Relaxed structures from a DFT study of P on Te's site next to a vacancy of Cd in CdTe (F-43m)

They can include metastable forms, forms that only their symmetry keeps from distorting, and reference structures, such as a clean host or a free molecule. Many lattices were held, and may come from another functional. Learned potentials proposed many of the starting structures, and made any amorphous part.

A supercell with the defect (31 Cd, 1 P and 31 Te atoms, charge -2, net moment 1 μB), relaxed in r2SCAN:
63
Lattice="0 0 13.1147 0 13.1149 0 -13.1149 0 0" pbc="T T T"
Cd -6.555 -0.001 0.01
Cd -3.129 3.432 0.091
Cd -9.934 9.749 0.091
Te -11.638 8.053 1.51
Te -11.481 1.686 1.63
Te -4.894 1.666 1.609
Te -8.217 4.928 1.629
Te -4.874 8.191 1.635
Te -8.211 11.46 1.637
Te -1.634 11.465 1.632
P -1.849 4.707 1.851
Cd -0.106 3.42 3.137
Cd -3.13 6.467 3.126
Cd -6.545 3.31 3.248
Cd -9.906 6.667 3.194
Cd -13.021 9.79 3.195
Cd -9.858 0.028 3.254
Cd -3.266 0.022 3.254
Cd -6.54 9.823 3.259
Te -8.186 1.652 4.906
Te -1.615 1.655 4.902
Te -11.481 4.928 4.872
Te -4.894 4.948 4.892
Te -8.193 8.193 4.917
Te -1.629 8.199 4.873
Te -11.472 11.479 4.916
Te -4.905 11.48 4.914
Cd -9.858 3.304 6.53
Cd -3.266 3.303 6.536
Cd -0.005 6.563 6.537
Cd -3.263 9.819 6.542
Cd -6.56 0.006 6.551
Cd -6.555 6.548 6.558
Cd -9.856 9.821 6.564
Cd -0.019 13.113 6.56
Te -11.472 1.641 8.193
Te -4.905 1.644 8.192
Te -8.211 4.92 8.212
Te -1.634 4.925 8.207
Te -11.482 8.187 8.221
Te -4.902 8.185 8.21
Te -1.628 11.448 8.225
Te -8.194 11.471 8.202
Cd -6.54 3.299 9.85
Cd -3.263 0.015 9.854
Cd -13.021 3.362 9.883
Cd -9.935 6.466 9.923
Cd -3.183 6.661 9.917
Cd -0.096 9.732 9.94
Cd -6.565 9.818 9.854
Cd -9.856 13.108 9.851
Te -8.193 1.64 11.479
Te -1.629 1.684 11.474
Te -4.874 4.922 11.481
Te -8.223 8.187 11.485
Te -11.482 11.451 11.486
Te -4.902 11.462 11.488
Te -11.638 5.047 11.62
Te -1.472 8.011 11.661
Cd -9.906 3.364 13.005
Cd -3.183 9.756 13.011
Cd -0.005 0.021 13.109
Cd -6.545 6.562 13.111

A supercell with the defect (31 Cd, 1 P and 31 Te atoms, charge -2, net moment 1 μB), relaxed in HSE06:
63
Lattice="0 0 13.1147 0 13.1149 0 -13.1149 0 0" pbc="T T T"
Cd -6.556 -0.001 0.007
Cd -3.147 3.415 0.089
Cd -9.925 9.756 0.085
Te -11.623 8.066 1.513
Te -11.479 1.685 1.63
Te -4.903 1.657 1.618
Te -8.214 4.93 1.628
Te -4.875 8.193 1.634
Te -8.208 11.463 1.637
Te -1.633 11.467 1.631
P -1.873 4.684 1.874
Cd -3.147 6.468 3.143
Cd -0.101 3.406 3.151
Cd -9.904 6.665 3.194
Cd -13.023 9.788 3.196
Cd -9.857 0.026 3.255
Cd -3.265 0.016 3.257
Cd -6.551 3.307 3.251
Cd -6.54 9.823 3.259
Te -8.189 1.65 4.908
Te -1.62 1.648 4.909
Te -11.479 4.928 4.872
Te -4.903 4.94 4.901
Te -8.193 8.195 4.916
Te -1.63 8.198 4.875
Te -11.472 11.479 4.915
Te -4.907 11.478 4.914
Cd -9.857 3.303 6.531
Cd -3.265 3.3 6.542
Cd -0.002 6.564 6.537
Cd -3.262 9.82 6.542
Cd -6.558 0.007 6.551
Cd -6.556 6.55 6.558
Cd -9.852 9.825 6.561
Cd -0.014 13.112 6.561
Te -11.472 1.643 8.193
Te -4.907 1.643 8.194
Te -8.208 4.92 8.209
Te -1.632 4.926 8.205
Te -11.479 8.19 8.216
Te -4.903 8.188 8.207
Te -8.193 11.473 8.199
Te -1.629 11.452 8.221
Cd -6.54 3.299 9.849
Cd -9.852 13.112 9.848
Cd -3.262 0.015 9.853
Cd -13.023 3.361 9.885
Cd -9.925 6.473 9.916
Cd -3.185 6.66 9.912
Cd -0.089 9.739 9.933
Cd -6.562 9.822 9.85
Te -8.193 1.642 11.478
Te -1.63 1.683 11.474
Te -4.875 4.924 11.479
Te -8.217 8.191 11.481
Te -11.479 11.456 11.482
Te -4.903 11.466 11.485
Te -11.624 5.045 11.606
Te -1.48 8.027 11.645
Cd -9.904 3.364 13.007
Cd -3.185 9.761 13.012
Cd -0.002 0.02 13.109
Cd -6.543 6.563 13.109

A supercell with the defect (31 Cd, 1 P and 31 Te atoms, charge -2, net moment 1 μB), relaxed in PBEsol:
63
Lattice="0 0 13.1147 0 13.1149 0 -13.1149 0 0" pbc="T T T"
Cd -3.151 3.41 0.115
Cd -9.911 9.774 0.081
Te -11.611 8.089 1.516
Te -11.491 1.693 1.631
Te -4.908 1.653 1.625
Te -8.221 4.932 1.625
Te -4.868 8.183 1.638
Te -8.201 11.47 1.64
Te -1.633 11.465 1.632
P -1.881 4.679 1.878
Cd -3.15 6.443 3.147
Cd -9.862 0.033 3.248
Cd -0.134 3.401 3.156
Cd -9.906 6.665 3.198
Cd -13.028 9.795 3.203
Cd -3.272 0.008 3.259
Cd -6.561 3.308 3.25
Cd -6.538 9.819 3.255
Te -8.193 1.65 4.908
Te -1.632 1.643 4.914
Te -11.491 4.926 4.864
Te -4.908 4.933 4.904
Te -8.192 8.194 4.914
Te -1.632 8.192 4.869
Te -11.47 11.483 4.914
Te -4.908 11.472 4.918
Cd -9.862 3.31 6.525
Cd -3.272 3.298 6.549
Cd -0.004 6.564 6.535
Cd -3.259 9.815 6.544
Cd -6.56 0.006 6.551
Cd -6.553 6.559 6.559
Cd -9.852 9.827 6.557
Cd -0.012 13.114 6.559
Te -11.47 1.644 8.189
Te -4.908 1.639 8.201
Te -8.201 4.918 8.202
Te -1.633 4.926 8.207
Te -11.477 8.19 8.213
Te -4.897 8.184 8.213
Te -8.192 11.47 8.202
Te -1.628 11.455 8.218
Cd -9.852 0 9.845
Cd -3.259 0.014 9.857
Cd -6.538 3.303 9.853
Cd -13.027 3.354 9.878
Cd -9.911 6.477 9.899
Cd -3.183 6.657 9.918
Cd -6.559 9.821 9.851
Cd -0.084 9.751 9.921
Te -8.192 1.643 11.478
Te -1.632 1.688 11.481
Te -4.868 4.92 11.489
Te -8.217 8.189 11.483
Te -11.477 11.459 11.482
Te -4.897 11.459 11.489
Te -11.611 5.042 11.584
Te -1.465 8.034 11.639
Cd -9.906 3.359 13.007
Cd -3.183 9.754 13.015
Cd -0.004 0.022 13.108
Cd -6.542 6.562 13.11
Cd -6.553 13.113 13.113

A supercell with the defect (31 Cd, 1 P and 31 Te atoms, charge -2, net moment 1 μB), relaxed in RPBE:
63
Lattice="0 0 13.1147 0 13.1149 0 -13.1149 0 0" pbc="T T T"
Cd -6.552 13.112 0.012
Cd -3.102 3.459 0.075
Cd -9.961 9.724 0.105
Te -11.707 7.992 1.46
Te -11.479 1.689 1.626
Te -4.877 1.685 1.591
Te -8.23 4.93 1.628
Te -4.876 8.197 1.632
Te -8.222 11.45 1.631
Te -1.639 11.459 1.634
P -1.776 4.785 1.772
Cd -0.101 3.449 3.109
Cd -3.101 6.482 3.098
Cd -6.537 3.319 3.238
Cd -9.926 6.684 3.177
Cd -13.011 9.776 3.181
Cd -9.856 0.03 3.253
Cd -3.266 0.032 3.252
Cd -6.542 9.827 3.262
Te -8.179 1.658 4.899
Te -1.6 1.672 4.885
Te -11.479 4.932 4.868
Te -4.876 4.966 4.872
Te -8.2 8.189 4.912
Te -1.628 8.206 4.875
Te -11.475 11.474 4.911
Te -4.903 11.485 4.914
Cd -9.857 3.305 6.527
Cd -3.266 3.306 6.526
Cd -0.009 6.56 6.539
Cd -3.265 9.821 6.549
Cd -6.566 0.005 6.552
Cd -6.552 6.545 6.56
Cd -9.861 9.818 6.567
Cd -0.027 13.111 6.562
Te -11.475 1.647 8.198
Te -4.903 1.644 8.187
Te -8.222 4.927 8.223
Te -1.639 4.923 8.213
Te -11.486 8.182 8.231
Te -4.892 8.176 8.225
Te -1.616 11.429 8.243
Te -8.195 11.467 8.205
Cd -6.542 3.296 9.846
Cd -3.265 0.008 9.851
Cd -13.011 3.376 9.897
Cd -9.961 6.453 9.948
Cd -3.157 6.672 9.943
Cd -6.567 9.813 9.859
Cd -9.861 13.105 9.854
Cd -0.108 9.695 9.977
Te -8.2 1.645 11.484
Te -1.628 1.682 11.466
Te -4.876 4.925 11.475
Te -8.235 8.183 11.489
Te -11.486 11.442 11.49
Te -4.892 11.447 11.497
Te -11.707 5.098 11.681
Te -1.406 7.931 11.742
Cd -9.926 3.38 12.988
Cd -3.157 9.729 13
Cd -0.009 0.018 13.112
Cd -6.549 6.559 13.113
